| Crystal | Space group | System | experimental value | Method | Remark | Result |
|---|---|---|---|---|---|---|
| W4S7Te | P3m1 | - | - | PET-OMAD-S+D3(BJ) (machine-learned potential) | - | minimum optical phonon frequency ω_min at the Γ point (imaginary modes negative) 21.20 cm⁻¹ |
| YPbPS | P4/mmm | -4.5% biaxial strain in the (001) plane, other dimensions held | - | MACE-MPA-0 (machine-learned potential) | - | minimum optical phonon frequency ω_min at the Γ point (imaginary modes negative) 51.71 cm⁻¹ |
| GeSi₇ | P4̄3m, No. 215 | [111] axis strained by +2%, remaining dimensions unchanged | - | GFN1-xTB (tight binding) | - | minimum optical phonon frequency ω_min at the Γ point (imaginary modes negative) 103.6 cm⁻¹ |
| ScZnInO₄ | R3m, No. 160 | uniaxial [112̄0] strain of -0.8% | - | DFT-PBEsol | - | minimum optical phonon frequency ω_min at the Γ point (imaginary modes negative) 79.46 cm⁻¹ |
| SnSiO4 | Cmmm | -0.5% biaxial strain in the (001) plane | - | rigid-ion Morse (force field) | - | minimum optical phonon frequency ω_min at the Γ point (imaginary modes negative) -221.4 cm⁻¹ |
| PtAu | P4/mmm | -0.5% biaxial strain in the (110) plane | - | EAM (force field) | - | minimum optical phonon frequency ω_min at the Γ point (imaginary modes negative) 102.0 cm⁻¹ |
| Ga₂Ru | P4/mmm, No. 123 | - | - | DFT-PBE | - | minimum optical phonon frequency ω_min at the Γ point (imaginary modes negative) 119.0 cm⁻¹ |
| 2H-PbI₂ | P3̄m1, No. 164 | -2.4% (0001) biaxial strain | unstrained PbI2 (2H, P-3m1): electronic permittivity = 5.9 (along c); unstrained PbI2 (P-3m1): refractive index = 2.7 | PBE+D3(BJ) | - | minimum optical phonon frequency ω_min at the Γ point (imaginary modes negative) 65.06 cm⁻¹; direction-averaged optical dielectric constant 6.375; directionally averaged long-wavelength refractive index 2.525 |
| Y3ScIn4B4N12 | P3m1 | - | - | DFT-PBEsol | - | minimum optical phonon frequency ω_min at the Γ point (imaginary modes negative) 65.67 cm⁻¹ |
| Ca₃MnO₄ | P4/mmm, No. 123 | - | - | DFT-PBEsol | not the ground state | minimum optical phonon frequency ω_min at the Γ point (imaginary modes negative) -119.9 cm⁻¹ |
| HgCd₃S₃Se | P3m1, No. 156 | lattice parameters set to HgZn₃S₃Se values | - | DFT-PBE | - | minimum optical phonon frequency ω_min at the Γ point (imaginary modes negative) -30.35 cm⁻¹ |
| In₂AlPAs₂ | Imm2, No. 44 | - | - | PET-MAD-S 1.6 (machine-learned potential) | - | minimum optical phonon frequency ω_min at the Γ point (imaginary modes negative) 55.85 cm⁻¹ |
| ZrCuSi₂ | P4/nmm, No. 129 | -3% (001) biaxial strain | - | PET-MAD-S 1.6 (machine-learned potential) | - | minimum optical phonon frequency ω_min at the Γ point (imaginary modes negative) 147.4 cm⁻¹ |
| layered α-LiAlO₂ | - | - | LiAlO2 (orthorhombic, Pna21): refractive index = 1.615 (at 589 nm, greatest principal value) | DFT-PBEsol | - | minimum optical phonon frequency ω_min at the Γ point (imaginary modes negative) 256.6 cm⁻¹; direction-averaged optical dielectric constant 3.113; directionally averaged long-wavelength refractive index 1.764; extraordinary minus ordinary refractive index -0.054 |
| alpha-NiS | P6₃/mmc, No. 194 | +2.4% (112̄0) biaxial strain | - | DFT-PBEsol | - | minimum optical phonon frequency ω_min at the Γ point (imaginary modes negative) 72.82 cm⁻¹ |
| MgNi₂In | Fm3̄m, No. 225 | lattice parameters set to MgAg₂In values | - | DFT-PBEsol | - | minimum optical phonon frequency ω_min at the Γ point (imaginary modes negative) 48.03 cm⁻¹ |